Relaxed structures from a DFT study of interstitial S at the 1/2⟨110⟩ 60° dislocation in Pt (Fm-3m)

They can include metastable forms and reference structures, such as a clean host or a free molecule. Learned potentials proposed many of the starting structures, and made any amorphous part.

The defect in the dipole's cell (Pt630S), relaxed in PBEsol with the first 432 atoms held:
631
Lattice="42.2779 0 -0.6929 1.1936 27.1104 0.6847 0 0 8.3149" pbc="T T T"
Pt 19.886 1.14 -0.294
Pt 40.86 10.074 -0.264
Pt 42.398 12.442 -0.335
Pt 14.929 1.365 -0.198
Pt 28.166 5.28 -0.194
Pt 23.306 5.441 -0.23
Pt 25.012 7.633 -0.173
Pt 39.349 7.726 -0.17
Pt 36.134 9.88 -0.16
Pt 41.211 3.319 -0.053
Pt 33.006 5.25 -0.098
Pt 37.839 5.403 -0.083
Pt 29.799 7.508 -0.136
Pt 34.577 7.553 -0.115
Pt 31.403 9.778 -0.118
Pt 26.667 9.852 -0.117
Pt 23.578 12.271 -0.046
Pt 20.491 14.74 0.061
Pt 22.11 16.962 0.119
Pt 6.497 8.136 0.16
Pt 19.104 19.406 0.208
Pt 20.867 21.591 0.25
Pt 3.283 10.302 0.276
Pt 1.832 7.935 0.397
Pt 19.376 26.111 0.375
Pt 3.902 3.552 0.641
Pt 0.425 5.613 0.55
Pt 2.385 1.282 0.67
Pt 5.384 5.79 0.67
Pt 7.409 1.505 0.841
Pt 22.359 1.022 1.047
Pt 17.409 1.259 1.143
Pt 24.053 3.176 1.091
Pt 40.049 12.33 1.115
Pt 41.607 14.702 1.062
Pt 12.444 1.446 1.191
Pt 19.124 3.394 1.151
Pt 9.064 3.68 1.159
Pt 30.59 5.237 1.244
Pt 25.738 5.352 1.16
Pt 20.866 5.542 1.173
Pt 15.929 5.752 1.247
Pt 27.405 7.556 1.227
Pt 22.625 7.728 1.214
Pt 41.734 7.829 1.162
Pt 38.498 9.97 1.181
Pt 14.135 3.605 1.255
Pt 35.419 5.313 1.308
Pt 40.266 5.507 1.277
Pt 10.762 5.854 1.346
Pt 32.19 7.507 1.269
Pt 36.963 7.631 1.253
Pt 17.899 7.949 1.26
Pt 13.284 8.148 1.343
Pt 29.034 9.793 1.27
Pt 33.769 9.811 1.255
Pt 24.306 9.941 1.27
Pt 19.616 10.17 1.302
Pt 25.925 12.167 1.324
Pt 42.171 1.156 1.377
Pt 38.747 3.204 1.353
Pt 8.763 8.133 1.436
Pt 14.958 10.408 1.369
Pt 21.236 12.392 1.36
Pt 16.558 12.638 1.411
Pt 22.828 14.614 1.423
Pt 2.049 26.11 1.411
Pt 7.009 26.345 1.436
Pt 10.299 10.499 1.458
Pt 11.866 12.784 1.473
Pt 18.149 14.861 1.467
Pt 13.451 15.044 1.499
Pt 8.742 15.061 1.545
Pt 19.773 17.083 1.526
Pt 15.062 17.283 1.539
Pt 10.327 17.362 1.539
Pt 7.154 19.589 1.536
Pt 3.893 21.74 1.505
Pt 8.726 21.892 1.52
Pt 5.439 24.047 1.453
Pt 5.625 10.413 1.583
Pt 7.17 12.741 1.56
Pt 4.032 14.919 1.631
Pt 5.595 17.263 1.58
Pt 21.477 19.298 1.577
Pt 2.381 19.417 1.591
Pt 16.719 19.502 1.596
Pt 11.931 19.631 1.558
Pt 13.566 21.857 1.617
Pt 10.327 24.161 1.561
Pt 4.186 8.041 1.68
Pt 0.937 10.184 1.742
Pt 2.468 12.557 1.679
Pt 0.869 17.07 1.684
Pt 18.426 21.693 1.653
Pt 20.14 23.853 1.695
Pt 15.229 24.049 1.711
Pt 21.849 25.993 1.715
Pt 11.971 26.372 1.709
Pt 16.908 26.219 1.792
Pt 2.878 5.714 1.933
Pt 1.406 3.435 2.005
Pt 4.893 1.414 2.082
Pt 6.46 3.672 2.175
Pt 42.398 12.442 2.437
Pt 19.886 1.14 2.478
Pt 9.943 1.492 2.474
Pt 21.594 3.28 2.498
Pt 23.306 5.441 2.541
Pt 40.859 10.074 2.507
Pt 14.929 1.365 2.573
Pt 16.637 3.508 2.587
Pt 28.166 5.28 2.577
Pt 18.411 5.65 2.59
Pt 8.079 5.824 2.644
Pt 29.799 7.508 2.636
Pt 25.012 7.633 2.599
Pt 39.349 7.726 2.602
Pt 20.252 7.835 2.617
Pt 36.134 9.88 2.612
Pt 41.211 3.319 2.719
Pt 11.615 3.668 2.662
Pt 33.006 5.25 2.674
Pt 37.839 5.403 2.688
Pt 13.394 5.828 2.683
Pt 34.577 7.553 2.657
Pt 15.576 8.061 2.684
Pt 31.403 9.778 2.654
Pt 26.667 9.852 2.654
Pt 21.955 10.049 2.667
Pt 17.285 10.295 2.717
Pt 23.578 12.271 2.726
Pt 11.017 8.177 2.773
Pt 12.629 10.482 2.798
Pt 18.898 12.518 2.77
Pt 14.214 12.732 2.826
Pt 20.491 14.74 2.833
Pt 2.986 23.939 2.84
Pt 4.534 26.236 2.789
Pt 6.497 8.136 2.932
Pt 7.97 10.47 2.898
Pt 9.519 12.784 2.899
Pt 15.803 14.967 2.87
Pt 11.096 15.078 2.904
Pt 22.11 16.962 2.891
Pt 17.423 17.193 2.923
Pt 7.96 17.331 2.938
Pt 12.695 17.344 2.923
Pt 4.767 19.512 2.939
Pt 9.541 19.634 2.925
Pt 1.466 21.637 2.916
Pt 6.312 21.83 2.886
Pt 11.142 21.902 2.95
Pt 7.883 24.131 2.87
Pt 9.486 26.403 2.935
Pt 3.283 10.302 3.048
Pt 4.817 12.664 3.001
Pt 6.387 15.004 2.968
Pt 3.231 17.173 3.01
Pt 19.104 19.406 2.98
Pt 14.325 19.58 2.967
Pt 20.867 21.591 3.021
Pt 15.994 21.783 3.035
Pt 12.779 24.121 3.044
Pt 1.679 14.814 3.077
Pt 17.681 23.958 3.103
Pt 19.376 26.111 3.147
Pt 1.832 7.935 3.169
Pt 14.443 26.308 3.173
Pt 0.425 5.613 3.322
Pt 2.385 1.282 3.441
Pt 3.902 3.552 3.412
Pt 5.385 5.79 3.442
Pt 7.409 1.505 3.613
Pt 22.359 1.022 3.818
Pt 41.607 14.702 3.833
Pt 17.409 1.259 3.915
Pt 24.053 3.176 3.863
Pt 19.124 3.394 3.923
Pt 9.064 3.68 3.931
Pt 25.738 5.352 3.931
Pt 20.866 5.543 3.944
Pt 41.734 7.829 3.933
Pt 40.049 12.33 3.886
Pt 12.444 1.446 3.963
Pt 14.135 3.605 4.027
Pt 30.59 5.237 4.016
Pt 40.266 5.507 4.048
Pt 15.929 5.752 4.018
Pt 32.19 7.507 4.04
Pt 27.405 7.556 3.998
Pt 36.963 7.631 4.025
Pt 22.625 7.728 3.986
Pt 17.9 7.949 4.032
Pt 29.034 9.793 4.042
Pt 33.769 9.811 4.026
Pt 24.306 9.941 4.042
Pt 38.498 9.97 3.953
Pt 42.171 1.156 4.149
Pt 38.747 3.204 4.125
Pt 35.419 5.313 4.079
Pt 10.763 5.854 4.118
Pt 13.284 8.148 4.114
Pt 19.616 10.17 4.074
Pt 14.958 10.408 4.14
Pt 25.925 12.167 4.095
Pt 21.236 12.392 4.132
Pt 8.763 8.133 4.208
Pt 10.299 10.499 4.23
Pt 16.558 12.638 4.183
Pt 11.866 12.784 4.245
Pt 22.828 14.614 4.195
Pt 18.149 14.861 4.239
Pt 5.439 24.047 4.225
Pt 2.049 26.11 4.182
Pt 7.009 26.345 4.208
Pt 7.17 12.741 4.331
Pt 13.451 15.044 4.271
Pt 8.742 15.061 4.316
Pt 19.773 17.083 4.298
Pt 15.062 17.283 4.311
Pt 10.327 17.362 4.311
Pt 21.477 19.298 4.349
Pt 7.153 19.589 4.308
Pt 11.931 19.631 4.33
Pt 3.893 21.74 4.277
Pt 8.726 21.892 4.292
Pt 10.327 24.161 4.332
Pt 5.625 10.413 4.355
Pt 2.468 12.557 4.45
Pt 4.032 14.919 4.403
Pt 5.595 17.263 4.352
Pt 2.381 19.417 4.362
Pt 16.719 19.502 4.367
Pt 18.426 21.693 4.425
Pt 13.566 21.857 4.389
Pt 4.186 8.041 4.452
Pt 0.937 10.184 4.514
Pt 0.869 17.07 4.456
Pt 20.14 23.853 4.467
Pt 15.229 24.049 4.482
Pt 21.849 25.992 4.487
Pt 11.971 26.372 4.48
Pt 16.908 26.219 4.564
Pt 2.878 5.714 4.705
Pt 1.406 3.435 4.777
Pt 4.894 1.414 4.854
Pt 6.46 3.672 4.947
Pt 19.886 1.14 5.25
Pt 9.943 1.492 5.246
Pt 42.398 12.442 5.208
Pt 14.929 1.365 5.345
Pt 21.594 3.28 5.27
Pt 28.166 5.28 5.349
Pt 23.306 5.441 5.313
Pt 40.859 10.074 5.279
Pt 16.638 3.508 5.359
Pt 11.615 3.668 5.433
Pt 33.006 5.25 5.445
Pt 18.412 5.65 5.362
Pt 8.079 5.824 5.416
Pt 29.799 7.508 5.408
Pt 25.012 7.633 5.37
Pt 34.577 7.553 5.428
Pt 39.349 7.726 5.373
Pt 20.252 7.835 5.389
Pt 31.403 9.778 5.425
Pt 26.667 9.852 5.426
Pt 36.134 9.88 5.384
Pt 21.955 10.049 5.439
Pt 41.211 3.319 5.491
Pt 37.839 5.403 5.46
Pt 13.394 5.828 5.455
Pt 15.576 8.061 5.456
Pt 11.017 8.177 5.545
Pt 17.285 10.295 5.489
Pt 23.578 12.271 5.498
Pt 18.898 12.518 5.542
Pt 12.629 10.482 5.569
Pt 14.214 12.732 5.597
Pt 20.491 14.74 5.604
Pt 15.803 14.967 5.641
Pt 2.986 23.939 5.612
Pt 7.883 24.131 5.642
Pt 4.534 26.236 5.56
Pt 6.497 8.136 5.703
Pt 7.97 10.47 5.67
Pt 9.519 12.784 5.67
Pt 6.387 15.004 5.739
Pt 11.096 15.078 5.675
Pt 22.11 16.962 5.663
Pt 17.423 17.193 5.695
Pt 7.96 17.331 5.71
Pt 12.695 17.344 5.695
Pt 4.767 19.512 5.711
Pt 9.541 19.634 5.697
Pt 14.325 19.58 5.739
Pt 1.465 21.637 5.688
Pt 6.312 21.83 5.658
Pt 11.142 21.902 5.722
Pt 9.486 26.403 5.706
Pt 3.283 10.302 5.819
Pt 4.817 12.664 5.772
Pt 1.679 14.814 5.848
Pt 3.231 17.173 5.782
Pt 19.104 19.406 5.751
Pt 20.867 21.591 5.793
Pt 15.994 21.783 5.807
Pt 12.779 24.121 5.815
Pt 1.832 7.935 5.94
Pt 17.68 23.958 5.875
Pt 19.376 26.111 5.919
Pt 14.443 26.308 5.944
Pt 0.425 5.613 6.093
Pt 2.385 1.282 6.213
Pt 3.902 3.552 6.184
Pt 5.385 5.79 6.213
Pt 7.409 1.505 6.384
Pt 22.359 1.022 6.59
Pt 24.053 3.176 6.634
Pt 41.607 14.702 6.605
Pt 17.409 1.259 6.687
Pt 12.444 1.446 6.735
Pt 19.124 3.394 6.695
Pt 9.064 3.68 6.702
Pt 25.738 5.352 6.703
Pt 20.866 5.543 6.716
Pt 41.734 7.829 6.705
Pt 38.498 9.97 6.725
Pt 40.049 12.33 6.658
Pt 14.135 3.605 6.798
Pt 30.59 5.237 6.788
Pt 40.266 5.507 6.82
Pt 15.929 5.752 6.79
Pt 32.19 7.507 6.812
Pt 27.405 7.556 6.77
Pt 36.963 7.631 6.797
Pt 22.625 7.728 6.758
Pt 17.9 7.949 6.803
Pt 29.034 9.793 6.814
Pt 33.769 9.811 6.798
Pt 24.306 9.941 6.814
Pt 19.616 10.17 6.846
Pt 42.171 1.156 6.921
Pt 38.747 3.204 6.897
Pt 35.419 5.313 6.851
Pt 10.762 5.854 6.889
Pt 13.284 8.148 6.886
Pt 14.958 10.408 6.912
Pt 25.925 12.167 6.867
Pt 21.236 12.392 6.904
Pt 8.763 8.133 6.98
Pt 10.299 10.499 7.002
Pt 16.558 12.638 6.954
Pt 11.866 12.784 7.017
Pt 22.828 14.614 6.966
Pt 18.149 14.861 7.011
Pt 13.451 15.044 7.042
Pt 3.893 21.74 7.048
Pt 5.439 24.047 6.996
Pt 2.049 26.11 6.954
Pt 7.009 26.345 6.979
Pt 5.625 10.413 7.126
Pt 7.17 12.741 7.103
Pt 8.742 15.061 7.088
Pt 19.773 17.083 7.07
Pt 5.595 17.263 7.123
Pt 15.062 17.283 7.083
Pt 10.327 17.362 7.083
Pt 21.477 19.298 7.12
Pt 2.381 19.417 7.134
Pt 16.719 19.502 7.139
Pt 7.153 19.589 7.08
Pt 11.931 19.631 7.101
Pt 8.726 21.892 7.063
Pt 10.327 24.161 7.104
Pt 4.186 8.041 7.224
Pt 2.468 12.557 7.222
Pt 4.032 14.919 7.174
Pt 0.869 17.07 7.227
Pt 18.426 21.693 7.196
Pt 13.566 21.857 7.16
Pt 20.14 23.853 7.239
Pt 0.937 10.184 7.286
Pt 15.229 24.049 7.254
Pt 21.849 25.992 7.259
Pt 16.908 26.219 7.336
Pt 11.971 26.372 7.252
Pt 1.406 3.435 7.549
Pt 2.878 5.714 7.477
Pt 4.893 1.414 7.625
Pt 6.46 3.672 7.718
Pt 9.943 1.492 8.018
Pt 21.594 3.28 8.042
Pt 16.637 3.508 8.131
Pt 18.411 5.65 8.134
Pt 11.615 3.668 8.205
Pt 8.079 5.824 8.187
Pt 13.393 5.828 8.227
Pt 20.252 7.835 8.16
Pt 15.576 8.061 8.227
Pt 21.955 10.049 8.211
Pt 11.017 8.177 8.317
Pt 17.285 10.295 8.261
Pt 12.629 10.482 8.341
Pt 18.898 12.518 8.314
Pt 4.533 26.236 8.332
Pt 7.97 10.47 8.442
Pt 14.214 12.732 8.369
Pt 9.519 12.784 8.442
Pt 15.803 14.967 8.413
Pt 11.096 15.078 8.447
Pt 6.312 21.83 8.429
Pt 2.986 23.939 8.384
Pt 7.883 24.131 8.414
Pt 4.817 12.664 8.544
Pt 6.387 15.004 8.511
Pt 17.423 17.193 8.467
Pt 7.96 17.331 8.482
Pt 12.695 17.344 8.467
Pt 4.767 19.512 8.483
Pt 9.541 19.634 8.468
Pt 14.325 19.58 8.511
Pt 1.465 21.637 8.46
Pt 11.142 21.902 8.493
Pt 9.485 26.403 8.478
Pt 1.679 14.814 8.62
Pt 3.231 17.173 8.554
Pt 15.994 21.783 8.578
Pt 17.68 23.958 8.647
Pt 12.779 24.121 8.587
Pt 14.443 26.308 8.716
Pt 24.824 0.931 -0.363
Pt 29.77 0.791 -0.287
Pt 26.503 3.097 -0.286
Pt 39.264 14.582 -0.261
Pt 37.701 12.216 -0.211
Pt 31.413 2.982 -0.136
Pt 28.275 12.086 -0.076
Pt 32.988 12.064 -0.119
Pt 34.57 14.368 -0.137
Pt 34.73 0.798 -0.017
Pt 39.686 1.037 0.012
Pt 36.291 3.098 -0.031
Pt 29.865 14.336 -0.047
Pt 25.171 14.494 0.011
Pt 31.447 16.604 -0.031
Pt 33.009 18.906 -0.05
Pt 26.779 16.721 0.057
Pt 28.447 18.967 0.092
Pt 30.392 21.224 0.128
Pt 23.814 19.166 0.161
Pt 25.651 21.376 0.19
Pt 32.665 23.487 0.247
Pt 27.547 23.567 0.206
Pt 29.29 25.733 0.248
Pt 22.599 23.75 0.275
Pt 24.32 25.892 0.29
Pt 34.343 25.634 0.592
Pt 39.342 25.868 0.745
Pt 36.388 21.337 0.807
Pt 37.829 23.59 0.776
Pt 42.806 23.832 0.779
Pt 41.327 21.536 0.863
Pt 27.288 0.85 1.027
Pt 39.93 19.2 1.008
Pt 38.462 16.832 1.132
Pt 28.956 3.025 1.153
Pt 35.347 12.12 1.226
Pt 36.92 14.459 1.191
Pt 35.274 18.984 1.231
Pt 32.248 0.726 1.262
Pt 33.847 3.005 1.323
Pt 30.63 12.052 1.293
Pt 32.216 14.327 1.299
Pt 33.791 16.615 1.293
Pt 37.183 0.901 1.398
Pt 27.517 14.4 1.369
Pt 29.112 16.645 1.402
Pt 30.75 18.922 1.436
Pt 24.447 16.83 1.476
Pt 26.138 19.054 1.516
Pt 32.662 21.189 1.496
Pt 28.004 21.285 1.557
Pt 23.259 21.48 1.608
Pt 29.996 23.494 1.565
Pt 25.053 23.647 1.627
Pt 26.79 25.799 1.644
Pt 31.759 25.675 1.716
Pt 35.055 23.305 2.043
Pt 36.775 25.683 2.096
Pt 41.834 25.994 2.118
Pt 38.909 21.43 2.231
Pt 40.331 23.722 2.169
Pt 42.288 19.313 2.334
Pt 24.822 0.93 2.409
Pt 40.801 16.954 2.443
Pt 29.757 0.783 2.488
Pt 26.503 3.096 2.484
Pt 39.264 14.581 2.511
Pt 37.592 19.081 2.477
Pt 31.41 2.976 2.635
Pt 37.701 12.216 2.561
Pt 34.57 14.371 2.635
Pt 36.127 16.71 2.599
Pt 34.711 0.776 2.746
Pt 36.287 3.093 2.736
Pt 28.276 12.089 2.695
Pt 32.988 12.065 2.653
Pt 29.865 14.339 2.723
Pt 31.447 16.604 2.738
Pt 33.031 18.915 2.749
Pt 39.682 1.039 2.778
Pt 25.17 14.494 2.782
Pt 26.778 16.722 2.828
Pt 28.451 18.972 2.868
Pt 23.816 19.168 2.936
Pt 30.418 21.236 2.945
Pt 25.652 21.376 2.973
Pt 32.424 23.429 3.014
Pt 27.512 23.561 2.985
Pt 22.595 23.75 3.048
Pt 29.264 25.723 3.026
Pt 24.317 25.891 3.063
Pt 34.281 25.575 3.351
Pt 37.855 23.614 3.519
Pt 42.806 23.832 3.546
Pt 39.341 25.874 3.505
Pt 36.536 21.33 3.555
Pt 41.334 21.537 3.632
Pt 27.289 0.852 3.801
Pt 39.93 19.203 3.781
Pt 28.957 3.027 3.923
Pt 38.464 16.83 3.905
Pt 33.914 21.411 3.875
Pt 32.256 0.727 4.027
Pt 35.347 12.129 3.999
Pt 36.92 14.469 3.962
Pt 35.297 19.003 3.992
Pt 33.85 3.007 4.09
Pt 30.631 12.052 4.064
Pt 32.219 14.333 4.07
Pt 27.514 14.394 4.14
Pt 33.79 16.641 4.063
Pt 37.21 0.92 4.165
Pt 29.103 16.629 4.173
Pt 24.446 16.831 4.248
Pt 30.741 18.902 4.196
Pt 26.144 19.061 4.29
Pt 28.081 21.3 4.339
Pt 23.272 21.484 4.382
Pt 30.016 23.504 4.371
Pt 25.06 23.652 4.404
Pt 26.796 25.801 4.42
Pt 31.774 25.666 4.494
Pt 35.368 23.473 4.799
Pt 40.357 23.727 4.94
Pt 36.865 25.749 4.865
Pt 41.85 25.998 4.887
Pt 38.926 21.434 5.018
Pt 42.288 19.312 5.105
Pt 24.826 0.931 5.181
Pt 40.801 16.954 5.216
Pt 29.772 0.79 5.258
Pt 26.504 3.098 5.257
Pt 37.7 12.22 5.333
Pt 39.265 14.581 5.283
Pt 37.598 19.09 5.257
Pt 31.414 2.982 5.404
Pt 32.989 12.069 5.424
Pt 34.57 14.381 5.406
Pt 36.13 16.72 5.372
Pt 34.749 0.817 5.519
Pt 36.297 3.104 5.508
Pt 28.275 12.085 5.467
Pt 29.864 14.331 5.494
Pt 31.443 16.598 5.508
Pt 33.01 18.934 5.489
Pt 39.699 1.044 5.551
Pt 25.169 14.494 5.554
Pt 26.774 16.719 5.599
Pt 28.451 18.962 5.637
Pt 23.82 19.171 5.706
Pt 30.52 21.215 5.699
Pt 25.686 21.385 5.738
S 32.781 21.222 5.801
Pt 32.717 23.503 5.821
Pt 27.561 23.576 5.763
Pt 22.602 23.751 5.82
Pt 29.295 25.732 5.804
Pt 24.322 25.893 5.835
Pt 34.38 25.657 6.122
Pt 36.488 21.354 6.327
Pt 37.905 23.62 6.306
Pt 42.815 23.833 6.321
Pt 39.382 25.886 6.279
Pt 41.334 21.537 6.404
Pt 27.294 0.856 6.571
Pt 39.929 19.204 6.559
Pt 28.959 3.029 6.695
Pt 36.92 14.464 6.732
Pt 38.463 16.835 6.678
Pt 35.297 18.968 6.749
Pt 32.274 0.75 6.802
Pt 30.631 12.051 6.836
Pt 35.346 12.125 6.77
Pt 32.217 14.33 6.843
Pt 33.787 16.629 6.834
Pt 37.223 0.928 6.942
Pt 33.855 3.016 6.865
Pt 27.514 14.392 6.912
Pt 29.102 16.623 6.944
Pt 24.446 16.829 7.02
Pt 30.735 18.885 6.977
Pt 26.141 19.058 7.058
Pt 28.068 21.3 7.093
Pt 23.275 21.485 7.149
Pt 30.124 23.52 7.128
Pt 25.074 23.654 7.171
Pt 26.804 25.805 7.19
Pt 31.827 25.692 7.261
Pt 34.132 21.251 7.625
Pt 35.401 23.54 7.581
Pt 36.897 25.77 7.642
Pt 40.355 23.726 7.719
Pt 41.851 25.997 7.665
Pt 38.913 21.438 7.796
Pt 42.289 19.312 7.877
Pt 40.802 16.953 7.986
Pt 37.583 19.1 8.038
Pt 36.13 16.698 8.144
